First-principles data

Within r²SCAN+rVV10, a free-standing wurtzite (P6_3mc) ZnO(0001) slab with 6 cation layers (2×2 in-plane cell, positive termination decorated with Cl⁻ and negative termination with H⁺, 1 of each per 36 Å²) (remark: not checked against measurements) is found to have a mean d(M–Cl_2c) at the P⁺ surface of 2.43 Å, a mean QTAIM charge of Cl with 2 nearest-neighbour cations at the polarisation's positive face of -0.66 e, a mean d(M–O_4c) at the P⁺ surface of 1.97 Å and a mean QTAIM charge of O with 4 nearest-neighbour cations at the polarisation's positive face of -1.26 e.